According to LAK, interstitial F in a stack of monoclinic HfO2(010) between TiN(001) electrodes with 3.7 more O per nm² (10.7 Å from the electrode's outer plane at interface 1, in the monoclinic HfO2, 9.4×10¹³ per cm²) (remark: one site in one model; only one void was searched; not checked against measurements) has a defect formation energy, EF set by the metal electrode, μ from the total energy of the F2 molecule of -2.28 eV.
At the ωB97M-V//ωB97X-D3(BJ) level, gaseous [CuBr]2 (name: copper monobromide dimer) shows a proportion of Br 4p character in the vertically ionised molecular orbital of 49 %, a proportion of Cu 3d character in the vertically ionised molecular orbital of 48 % and a root-mean-square (RMS) radius of the orbital from which the electron is removed in vertical ionization of 2.0 angstrom.
At the ωB97M-V//ωB97X-D3(BJ) level, gaseous ZnEt2(OMe2) (name: (dimethyl ether)diethylzinc) (remark: not checked against measurements; more diffuse functions might bind the anion more; the ion is at best metastable) shows an anion VDE (anion is a weakly bound complex of fragments) of 0.20 eV.
According to optB88-vdW//rev-vdW-DF2, NiO(CH2CHCH2)* → Ni(CH2CHCH2)* + O* on Ni(111) (remark: the same calculation in rev-vdW-DF2 missed its lab check; the saddle has no imaginary mode on a rigid slab) has an activation energy from the adsorbed reactant of 0.38 eV.
At the rev-vdW-DF2 on r²SCAN+rVV10 geometries level, the reaction Si-C + NH3 → Si-NH2 + H-C of one molecule with one Si-C bond in Si46N32C26H28 model of a-SiCN:H at 21 at% H (at one 1.92 Å bond picked for a low transition state, with the attacked Si bonded to 1 H, 1 N and 2 C, and the leaving C to 1 H and 3 Si at angles of 97°, 112° and 133° to the bond) (remark: the same calculation in r2SCAN+rVV10 missed its lab check on reaction energies; the glass is a bond-switching model; this glass's gap and easiest reactions may be those of defects) shows an energy of reaction from the separated gas molecule and glass, negative when energetically favored of -0.23 eV.
According to HSE06 (partly with r²SCAN force constants) + T-matrix and Boltzmann transport, a W interstitial (W_i) in zinc-blende GeSi [F-43m, no. 216] (ordered structure, neutral charge state, defect concentration 1×10²⁰ cm⁻³) (remark: the same calculation in r2SCAN missed its lab check; from a small supercell, whose images affect the defect strongly; the real, disordered material conducts heat much less well) has a lattice thermal conductivity (T = 300 K, boundary mean free path Λb = 20 nm) of 6.45 W/(m K), a lattice thermal conductivity (T = 300 K, boundary mean free path Λb = 100 nm) of 11.2 W/(m K) and a lattice thermal conductivity (T = 300 K, boundary mean free path Λb = 1000 nm) of 18.3 W/(m K).
At the HSE level, an O vacancy near the interface of SiO2 on Si(001) under 1.5% biaxial tension (0.3 Å into the Si from interface 1, at a site bonded to 2 Si, Fermi level at the VBM of Si, against O2 molecules) (remark: one site in one model; not checked against measurements) shows a ΔHf (q = 0) of 5.17 eV.
According to r²SCAN, an O interstitial (O_i) in copper (Cu) [Fm-3m, no. 225] (H2O and H2 partial pressures of 1 bar each, compound formation neglected) (remark: this method missed its lab check on heats of solution) has a common logarithm of the equilibrium O-to-host atom ratio in solid solution at 100 °C of -34.0, a common logarithm of the equilibrium O-to-host atom ratio in solid solution at 400 °C of -19.7 and a common logarithm of the equilibrium O-to-host atom ratio in solid solution at 800 °C of -13.0.
According to r²SCAN+rVV10, tetragonal (P42/nmc) Hf0.5Zr0.5O2 with La on 6.25% of the cation sites and compensating vacancies on 1.56% of the O sites (stress-free, one quasi-random Hf15Zr15La2O63 cell) (remark: the tetragonal cell is distorted, and is tetragonal only on average) has a mean qB(La) of 2.15 e, a mean qB(Hf) of 2.73 e, a mean qB(Zr) of 2.69 e and a mean qB(O) of -1.36 e.
According to HSE06 + transition-state theory with a kT/h prefactor, a Ge dangling bond with two Ge and one Si back-bond near the SiO2/Si0.25Ge0.75(001) interface, the Si0.25Ge0.75 relaxed (0.5 Å into the Si0.25Ge0.75 from interface 2, total charge 0, reaction: Ge-H → bare Ge + H in a nearby bond) (remark: one path at one site in one model; this method missed its lab check) has an order of magnitude, log10(k/s⁻¹), of the forward rate with zero-point vibrational energy correction at 125 °C of -16.5 and an order of magnitude, log10(k/s⁻¹), of the forward rate with zero-point vibrational energy correction at 400 °C of -4.3.
At the r²SCAN + Boltzmann transport level, CaPt5 [P6/mmm, no. 191] (remark: this method missed its lab check) shows an a-axis phonon-limited resistivity at 295 K of 20.6 uOhm cm, a ρph along the c axis at 295 K of 13.4 uOhm cm and a phonon-limited electrical resistivity at 295 K, averaged over directions of 17.5 uOhm cm.
According to B2GP-PLYP-D3(BJ)//ωB97X-D3(BJ), gaseous CoFCl (name: chlorofluorocobalt) (remark: not checked against measurements) has a VIE of 11.07 eV and an adiabatic ionization energy of 10.88 eV.
According to r²SCAN-D4/SMD//B3LYP-D4, the reaction SiHF2(SiH3) + H2O2 → H2O + SiF2(OH)(SiH3) in aqueous solution (1 M undissociated species in pure water, implicit solvent only) (remark: checked against only a few measurements) has a Gibbs free energy change for the reaction at 25 °C of -452.1 kJ/mol.
At the RPBE//rev-vdW-DF2 level, Ru2Si [Pnma] (remark: not checked against measurements) shows a Gibbs free energy of formation at 200 °C (harmonic approximation) of -0.387 eV atom⁻¹, a Gibbs free energy of formation at 300 °C (harmonic approximation) of -0.388 eV atom⁻¹ and a Gibbs free energy of formation at 400 °C (harmonic approximation) of -0.390 eV atom⁻¹.
At the DFT-LDA level, wurtzite GaN with Ca on 4.17% of the cation sites and Si on 4.17% of the cation sites (stress-free, one quasi-random Ga44Ca2Si2N48 cell) (remark: the same calculation in r2SCAN+rVV10 missed its lab check) shows an εxx^∞ (x ⊥ c) of 5.65 and an out-of-plane optical dielectric constant (parallel to c) of 5.81.
At the rev-vdW-DF2 + harmonic transition-state theory level, outward diffusion of N at the Ir(111) surface (1.7 N atoms/nm², from its most stable site 2.15 to 4.3 Å deep to that up to 2.15 Å deep) shows a log₁₀(k/s⁻¹) at 200 °C of -11.9, a log₁₀(k/s⁻¹) at 300 °C of -7.5 and a log₁₀(k/s⁻¹) at 400 °C of -4.4.
At the transition-state theory on optB88-vdW//r²SCAN+rVV10 level, HfCl4 adsorbed on a full inhibitor layer of butylphosphonic acid (bound by BuPO3H2 + OH* → PC4H10O3* + H2O; 3.4 per nm²), less one molecule per cell, on a-SiO2 slab with 4.1 surface OH per nm² (1.45 nm² slab cell, gas phase at 10 Pa) (remark: not checked against measurements; one patch of a glass that a learned potential made; the slab has a lower form; with estimated vibrations) shows a log10 of the equilibrium fractional coverage by the intact molecule at 250 °C, ignoring reactions of 0.0.
At the r²SCAN level, zinc- and titanium-codoped wurtzite AlN, with 16.7% and 16.7% of cation sites occupied, respectively ((0001) film, biaxial strain ε = +1%, one quasi-random cation arrangement in an Al32Zn8Ti8N48 cell) (remark: not checked against measurements) shows a unit-cell edge length a of 3.200 angstrom and a c-axis lattice constant of 4.997 angstrom.
According to HSE06 ΔSCF on r²SCAN+rVV10 geometries, a surface Hf atom (bonded to 6 O, and to F of the adsorbate; 1.9 Å below the adsorbate-free surface's top heavy atom) beside intact adsorbed CF4 on hydroxylated (-111) surface of monoclinic HfO2 with 2.3 terminal and 2.3 bridging OH groups per nm² (surface concentration Γ = 0.76 nm⁻²) (remark: its lab check passed, but had no case like this; less sure for a transition metal in a compound) has a Hf 4f7/2 chemical shift referenced to the substrate's own Hf 4f7/2 line of 0.24 eV.
At the scalar-relativistic r²SCAN level, a free pair of neutral rhodium and lutetium atoms (lowest electronic state found, unrestricted calculation) shows a spin-squared expectation value ⟨S²⟩ at 0.8 Å of 2.00, a spin-squared expectation value ⟨S²⟩ at 0.9 Å of 0.28, a spin-squared expectation value ⟨S²⟩ at 1 Å of 0.19, a spin-squared expectation value ⟨S²⟩ at 1.1 Å of 0.23, a spin-squared expectation value ⟨S²⟩ at 1.2 Å of 0.30 and a spin-squared expectation value ⟨S²⟩ at 1.3 Å of 0.34.
At the HSE level, an O vacancy near the interface of HfO2 on SiO2 on Si(001) (2.1 Å into the amorphous SiO2 from interface 2, the first interface of SiO2 with HfO2, at a site bonded to 2 Si) (remark: one site in one model; shallow levels aren't counted) shows a stable charge state throughout the Si band gap of 0.00 e.
According to ωB97M-V//ωB97X-D3(BJ), the gas-phase dissociation TiF4(PMe3)⁻ → TiF4⁻ + PMe3 (remark: not checked against measurements) has a fragmentation energy at 0 K of 0.21 eV.
According to r²SCAN+rVV10//rev-vdW-DF2, the reaction Ru(C6H6)* → Ru(cyclo[CCHCHCHCHCH])* + H* on Ru(10-15) (remark: this method puts whole depositions too far uphill) has a surface reaction energy ΔE, each adsorbate in its own cell of -0.07 eV.
According to HSE06-D3(BJ)//r²SCAN+rVV10 with a CCSD(T) cluster correction, the etch step (*Si)2SiF2 + HF(g) → (*Si)SiF3 + *SiH (HF breaking the Si-Si back bond; once the site has reacted with 1 F2) on Si(111), with one F on each top Si atom (1.15 nm² cell) (remark: not checked against measurements; an adsorbed atom starts beneath the surface) has an energy of adsorption before the reaction step (negative if bound) of -0.13 eV.